At the vdW-DF2 level, ZrRh6Ge4 (space group P-6m2) shows a density of states within about 0.4 eV of the Fermi energy of 0.492 states/eV per atom. At the v2-sregTM level, Ca2MgCu2 (space group P-3m1) shows a density of states within about 0.4 eV of the Fermi energy of 0.679 states/eV per atom. At the SG4 level, calcium on the titanium site in AlCu2Ti (space group Fm-3m) (site fraction 1/8) shows a density of states within about 0.4 eV of the Fermi energy of 0.379 states/eV per atom. At the r²SCAN+SOC level, phosphorus on the tellurium site in Ti2Te3 (space group R-3) (site fraction 1/18) shows a density of states within about 0.4 eV of the Fermi energy of 0.713 states/eV per atom. At the PBEsol level, Ta substituting for Mo (next to 1 Al, 3 Ti and 4 W) in TiW2Mo4Al (space group R-3m) (1 in 16) shows a density of states within about 0.4 eV of the Fermi energy of 0.784 states/eV per atom. According to optB88-vdW, Sn3Cu2Au (space group R-3) has a density of states within about 0.4 eV of the Fermi energy of 0.330 states/eV per atom. At the r²SCAN level, a neutral interstitial helium atom in Ir8YSr3 (space group Cm) (36 atoms per supercell) shows a density of states within about 0.4 eV of the Fermi energy of 0.703 states/eV per atom. According to r²SCAN+rVV10, Hf3ZrNi6 (space group Cm) has a density of states within about 0.4 eV of the Fermi energy of 0.882 states/eV per atom and a ΔE_mix vs. Cmce Zr2Ni3 and Cmce Hf2Ni3 of 0.463 meV/atom. At the TM level, a neutral hafnium monovacancy in Zn2Ir4TiHf (space group P4/mmm) (32 atoms per supercell) shows a density of states within about 0.4 eV of the Fermi energy of 0.333 states/eV per atom. At the r²SCAN level, Pd3Au8 (space group C2/m) shows a density of states within about 0.4 eV of the Fermi energy of 0.282 states/eV per atom. According to MS-PBEl, ZrCoSi (space group Pnma) has a density of states within about 0.4 eV of the Fermi energy of 0.661 states/eV per atom. According to PBEsol, gallium on the tin site (site 2 of 4) in Sn4Si3Ge5 (space group Cm) (x_Ga = 6.25%) has a density of states within about 0.4 eV of the Fermi energy of 0.117 states/eV per atom. According to r²SCAN, Sc4CTeS (space group Imma) has a density of states within about 0.4 eV of the Fermi energy of 0.607 states/eV per atom. At the r²SCAN level, a neutral Fe-on-Rh antisite in FeRh2Al3 (space group P4/mmm) (24-atom cell) (remark: doubtful) shows a density of states within about 0.4 eV of the Fermi energy of 0.355 states/eV per atom, a spin polarisation of the electronic states near the Fermi level of -33.66 %, a net magnetic moment of the simulation cell (spin only) of 3.582 Bohr magnetons and a maximum spin magnetic moment on a single atom of 2.412 Bohr magnetons. According to r²SCAN+rVV10, Al substituting for Sn in Ca6Sn2NS (space group Fm-3m) (1 in 8) has a density of states within about 0.4 eV of the Fermi energy of 0.465 states/eV per atom. According to PBEsol, Sc4C2SbP (space group Amm2) has a density of states within about 0.4 eV of the Fermi energy of 0.274 states/eV per atom. According to LDA, indium on the silicon site (site 3 of 4) in RhIr3Si4 (space group Pm) (site fraction 1/16) has a density of states within about 0.4 eV of the Fermi energy of 0.385 states/eV per atom. At the LDA level, Si substituting for Al (site 1 of 3) in CuAl5 (space group P4/mmm) (1 in 20) shows a density of states within about 0.4 eV of the Fermi energy of 0.362 states/eV per atom. According to r²SCAN, Pd4Sc5Ge6 (space group C2/m) has a density of states within about 0.4 eV of the Fermi energy of 0.299 states/eV per atom. According to PBEsol, ruthenium on the rhodium site in RhIr3Y2 (space group R-3m) (site fraction 1/4) has a density of states within about 0.4 eV of the Fermi energy of 0.785 states/eV per atom. According to HSE06, a neutral nickel monovacancy (next to 4 Ni and 8 Pt) in GaNi3Pt4 (space group C2/m) (32 atoms per supercell) has a density of states within about 0.4 eV of the Fermi energy of 0.283 states/eV per atom, a spin polarisation of the electronic states near the Fermi level of -22.48 %, a net magnetic moment of the simulation cell (spin only) of 15.13 Bohr magnetons and a maximum spin magnetic moment on a single atom of 1.360 Bohr magnetons. At the r²SCAN level, a neutral aluminum monovacancy (next to 6 Al, 7 Cu and 1 Ti) in Al5Cu7Ti (space group C2) (26 atoms per supercell) shows a density of states within about 0.4 eV of the Fermi energy of 0.420 states/eV per atom. According to HSE03, a neutral H interstitial in Sc4AsSb3 (space group Cmmm) (32-atom cell) (remark: doubtful: the average over energy may be far from the value at the Fermi level itself, and can even change the other way) has a density of states within about 0.4 eV of the Fermi energy of 0.151 states/eV per atom. According to r²SCAN, a neutral gold monovacancy (next to 8 Au, 4 Hf and 2 Zr) in Au2ZrHf (space group P4mm) (32 atoms per supercell) has a density of states within about 0.4 eV of the Fermi energy of 0.511 states/eV per atom.